First-principles data

1. SiS<sub>2</sub> in Fdd2: DFT (r2SCAN) shear modulus 10 GPa, Young's modulus 25 GPa
2. HgSiF6 in Fm-3m: DFT (r2SCAN) formation energy -2.7 eV/atom
3. MgHfN<sub>2</sub> in P3m1: DFT (r2SCAN) bulk modulus 183 GPa
4. Cs6Rb2HfSnO8 in P1: hybrid DFT (HSE06) calculated band gap 4.0 eV
5. L12 Ni<sub>3</sub>Si: DFT (r2SCAN) shear modulus 117 GPa, Young's modulus 303 GPa [observed: Young's modulus = 139.3 GPa]
6. Sc<sub>2</sub>GaAl<sub>5</sub> in Pmmm: DFT (r2SCAN) formation energy -0.5 eV/atom
7. NaNbO<sub>2</sub> in P6<sub>3</sub>/mmc: hybrid DFT (HSE06) magnetic moment 0.0 μB/atom
8. VIrGe in F-43m: r²SCAN+rVV10 volume 16 Å³/atom
9. Na<sub>4</sub>Cu<sub>2</sub>O<sub>3</sub> in Cmcm, temperature: 300: r²SCAN+U lattice thermal conductivity along c at 300 K by the Boltzmann equation in r2SCAN+U 3.70 W/(m K)
10. Re<sub>6</sub>RuOs in P-6m2: time-dependent r²SCAN main peak of electron energy loss by TDDFT 29.0 eV
11. Ca3Lu2Ta2Mo3O20 in C2/c, gap: G0W0: r²SCAN with the gap of G₀W₀@r²SCAN, with independent particles highest principal long-wave refractive index 2.01, energy of the single oscillator that stands for its dispersion 10.4 eV
12. Zn2GeCl6 in Pna21: hybrid DFT (HSE06) magnetic moment 0.0 μB/atom
13. AlB2-type VB2 in P6/mmm: DFT (PBEsol) phonon-limited resistivity at 300 K along the best direction 6.16 μΩ cm, ratio of the highest to the lowest resistivity by direction 1.33, phonon-limited resistivity at 77 K by Ziman's formula 0.28 μΩ cm, rise of the phonon-limited resistivity with temperature at 300 K 0.497 % per K, Drude lifetime of the electrons at 300 K 17.4 fs, plasma energy in PBEsol 6.18 eV
14. CaV<sub>2</sub>O<sub>5</sub> in Pmmn: Boltzmann equation in the hybrid HSE06 (remark: without scattering by spins) ratio of the best direction's lattice thermal conductivity to the worst's at 300 K by the Boltzmann equation in HSE06 1.94, lattice thermal conductivity in its worst direction at 300 K by the Boltzmann equation in HSE06 3.61 W/(m K), mean lattice thermal conductivity in HSE06 at 300 K 5.49 W/(m K)
15. LaSbSiO<sub>6</sub> in P6<sub>3</sub>22, temperature: 300: Boltzmann equation in r²SCAN mean lattice thermal conductivity at 300 K by the Boltzmann equation in r2SCAN 11.10 W/(m K), lattice thermal conductivity in its worst direction at 300 K by the Boltzmann equation in r2SCAN 10.29 W/(m K), ratio of the best direction's lattice thermal conductivity to the worst's at 300 K by the Boltzmann equation in r2SCAN 1.12, mean width of the phonons, as a share of their frequency, at 300 K by the Boltzmann equation in r2SCAN 0.93 %, share of the lattice thermal conductivity that is tunnelling between modes at 300 K by the Boltzmann equation in r2SCAN 2.18 %
16. LaCr<sub>3</sub>O<sub>6</sub> in C2/m: r²SCAN+U bulk modulus 141 GPa
17. Mn<sub>4</sub>Ti<sub>3</sub>Ge<sub>2</sub>O<sub>18</sub> in C2/m: r²SCAN+U largest atomic moment 2.66 μB, magnetisation 0.00 T, lead of parallel spins over the best other order -2 meV per magnetic atom
18. YRhTe in F-43m, temperature: 600, bands: hse06, carriers: holes, doping: 19: AMSET without the carriers' screening of phonons (r²SCAN's bands fitted to HSE06's, with spin-orbit coupling) Seebeck coefficient with 10¹⁹ holes per cm³ at 600 K by AMSET 284 μV/K, peak power factor with holes at 600 K by AMSET 28.3 μW/(cm K²), peak power factor with holes at 600 K by AMSET along the best axis 28.3 μW/(cm K²), ratio of the best axis's peak power factor with holes at 600 K by AMSET to the worst axis's at that doping 1.0, peak figure of merit with holes at 600 K for an assumed lattice 0.92
19. La6Y5ScO18 in P21/c: DFT (r2SCAN) electronic permittivity 4.30, lowest optical vibration at Γ 51 cm⁻¹, highest vibration at Γ, with the longitudinal shift 620 cm⁻¹, mean frequency of the polar vibrations 99 cm⁻¹
20. TiCoB in P-62m, (10-11) surface, no spin: DFT (r2SCAN) surface energy 3.4 J/m2
21. Ti<sub>7</sub>Ta<sub>3</sub>C<sub>8</sub> in Pm: r²SCAN, intrinsic part, bands filled at 300 K spin Hall conductivity in r2SCAN -542 ħ/e S/cm, spin Hall conductivity in r2SCAN with the spin along its own flow 234 ħ/e S/cm
22. TlSb<sub>3</sub>S<sub>5</sub> in P2<sub>1</sub>/c: DFT (r2SCAN) electronic permittivity by r2SCAN 9.98
23. TaO in Pm-3m, (100) surface: DFT (PBEsol) surface energy 1.9 J/m2
24. NaTaO<sub>3</sub> in R3c: r²SCAN+rVV10 magnetic moment 0.0 μB/atom
25. CrF<sub>3</sub> in Cmcm: r²SCAN+U formation energy -3.0 eV/atom [observed: CrF3 (hexagonal, R-3c): formation enthalpy = -1159 kJ/mol (298 K)]
26. CdTe<sub>2</sub> in Pnnm: DFT (r2SCAN) density 6.28 g/cm³, energy above competing phases 102 meV/atom, cohesive energy 2.15 eV/atom
27. Nb<sub>3</sub>Bi<sub>2</sub> in R-3m: DFT (r2SCAN) density 10.31 g/cm³, energy above competing phases 82 meV/atom, cohesive energy 4.76 eV/atom, states at Fermi level 0.81 per eV per atom
28. CuTiO<sub>3</sub> in P-1: r²SCAN+U with the gap of HSE06, with independent particles film's extinction coefficient k at 193 nm 1.25, film's refractive index n at 193 nm 2.19
29. IrPTe in Pca2<sub>1</sub>: DFT (r2SCAN) magnetic moment 0.0 μB/atom
30. YMg3Hf12C4N12 in Im-3m: DFT (r2SCAN) least plasma energy over polarisations 4.87 eV, ratio of the second-greatest to the greatest of the three principal plasma energies 1, share of sunlight that a flat surface absorbs 51 %, transmittance of daylight through a film 200 nm thick 8 %, plasmonic quality −ε1/ε2 at 555 nm 0.00, reflectance at 555 nm 8 %
31. CoSbSe (001) in Pbca, no spin: DFT (r2SCAN) ionization potential 5.2 eV
32. NaSrCdAlS4 in Pc: r²SCAN, for one domain at 0 K size of the longitudinal piezoelectric coefficient d along c 30.9 pC/N